Calculated properties

r2SCAN+rVV10 predicts that HfO2:(Sc,F) in the polar Pca2₁ phase, 6.25% cation-site Sc and 3.12% anion-site F (cell relaxed to zero stress, single Hf30Sc2O62F2 SQS, lowest-energy polarization inversion path found with no imposed uniformity, 32 f.u.) has a cell volume per cation at the saddle point of 32.83 Å^3 and a calculated energy band gap (at the transition state) of 4.86 eV.

r2SCAN+rVV10 predicts that tetragonal (P42/nmc) Hf0.5Zr0.5O2 doped with 12.5 at.% Sn (cation basis) (σ = 0, single SQS configuration, Hf14Zr14Sn4O64) has a cell volume normalised by the number of cation sites of 33.71 Å^3.

r2SCAN+rVV10 predicts that barium-doped tetragonal ZrO2 (space group P42/nmc) with Ba on 3.12% of its cation sites and compensating vacancies on 1.56% of its O sites (-3% biaxial strain relative to the polar phase's (001) plane, lowest-energy orientation for this phase, one Zr31BaO63 SQS cell) has a cell volume normalised by the number of cation sites of 33.24 Å^3 and an in-plane film stress, averaged over the two in-plane directions (tensile > 0) of -9.3 GPa.

r2SCAN+rVV10 predicts that polar orthorhombic (Pca21) HfO2 with Ti on 12.5% of the cation sites ((111) film at 0% biaxial strain, one quasi-random Hf28Ti4O64 cell) has a cell volume normalised by the number of cation sites of 32.52 Å^3, a mean anion polar displacement (fluorite reference) of 0.281 Å and an in-plane film stress, averaged over the two in-plane directions (tensile > 0) of -0.2 GPa.

r2SCAN+rVV10 gives Y-doped m-ZrO2 (P21/c), 6.25 cat% Y, with 1.56% compensating O vacancies (-3% biaxial strain relative to the polar phase's (001) plane, lowest-energy orientation for this phase, one Zr30Y2O63 SQS cell) a cell volume normalised by the number of cation sites of 34.25 Å^3 and an in-plane film stress, averaged over the two in-plane directions (tensile > 0) of -13.1 GPa.

r2SCAN+rVV10 predicts that column-ordered B-substituted AlN (16.7% of cations, whole columns along c) in the layered hexagonal structure with the buckling fixed at zero (no external stress, supercell composition Al40B8N48) has a cell volume normalised by the number of cation sites of 18.35 Å^3 and a c/a ratio of 1.366.

r2SCAN+rVV10 gives wurtzite-structure GaN with 33.3% of its cation sites occupied by Y ((0001) film, -1% biaxial strain, one Ga32Y16N48 SQS, lowest-barrier unconstrained switching path found, 48 f.u.) a cell volume per cation at the saddle point of 26.56 Å^3, a c/a ratio at the transition state of 1.612 and a calculated energy band gap (at the transition state) of 2.09 eV.

r2SCAN+rVV10 gives polar orthorhombic (Pca21) HfO2 with Al on 6.25% of the cation sites, Sc on 6.25% of the cation sites and compensating vacancies on 3.12% of the O sites (stress-free, one quasi-random Hf28Al2Sc2O62 cell, lowest unconstrained path found for polarization reversal in 32 formula units) a cell volume per cation at the saddle point of 32.75 Å^3 and a calculated energy band gap (at the transition state) of 4.66 eV.

r2SCAN+rVV10 gives rock salt AlN with Mg on 12.5% of the cation sites and Ti on 12.5% of the cation sites (stress-free, one quasi-random Al36Mg6Ti6N48 cell) a cell volume normalised by the number of cation sites of 17.20 Å^3.

r2SCAN+rVV10 predicts that wurtzite-structure AlN with 16.7% of its cation sites occupied by Sc (film orientation (0001), +2% biaxial strain, Al40Sc8N48 simulation cell, one quasi-random structure) has a cell volume normalised by the number of cation sites of 22.33 Å^3, a c/a ratio of 1.511, an average internal parameter u of 0.3958 and an in-plane film stress, averaged over the two in-plane directions (tensile > 0) of 7.1 GPa.

r2SCAN+rVV10 gives halite-structured Al0.67Sc0.33N with a cation-site Be occupancy of 4.17% and an anion-site O occupancy of 4.17% (σ = 0, single SQS configuration, Al30Sc16Be2N46O2) a cell volume normalised by the number of cation sites of 18.68 Å^3.

r2SCAN+rVV10 gives wurtzite GaN with Er on 8.33% of the cation sites (stress-free, one quasi-random Ga44Er4N48 cell, lowest unconstrained path found for polarization reversal in 48 formula units) (remark: 4f levels left out) a cell volume per cation at the saddle point of 24.08 Å^3, a c/a ratio at the transition state of 1.642 and a calculated energy band gap (at the transition state) of 2.14 eV.

r2SCAN+rVV10 predicts that Zn/Zr co-substituted AlN in the layered hexagonal phase, kept flat, with cation-site fractions of 4.17% and 4.17%, respectively (σ = 0, single SQS configuration, Al44Zn2Zr2N48) has a cell volume normalised by the number of cation sites of 19.96 Å^3 and a c/a ratio of 1.265.

r2SCAN+rVV10 predicts that charge-compensated Y/Sc co-doped polar orthorhombic HfO2 (Pca2_1) with Y on 3.12% and Sc on 3.12% of cation sites and vacancies on 1.56% of O sites (fully relaxed, one Hf30YScO63 SQS, uniform switching through the tetragonal P4_2/nmc structure) has a cell volume per cation at the saddle point of 33.23 Å^3 and a calculated energy band gap (at the transition state) of 4.41 eV.

r2SCAN+rVV10 gives Ca-doped polar orthorhombic HfO2 (Pca2₁) with Ca on 6.25% of cation sites and charge-compensating vacancies on 3.12% of O sites (film orientation (111), 0% biaxial strain, Hf30Ca2O62 simulation cell, one quasi-random structure) a cell volume normalised by the number of cation sites of 33.47 Å^3, a mean anion polar displacement (fluorite reference) of 0.267 Å and an in-plane film stress, averaged over the two in-plane directions (tensile > 0) of 0.2 GPa.

r2SCAN+rVV10 gives o-Hf0.5Zr0.5O2 (Pca2₁, polar) (film orientation (101), -3% biaxial strain, Hf16Zr16O64 simulation cell, one quasi-random structure) a cell volume normalised by the number of cation sites of 32.38 Å^3, a mean anion polar displacement (fluorite reference) of 0.309 Å and an in-plane film stress, averaged over the two in-plane directions (tensile > 0) of -13.2 GPa.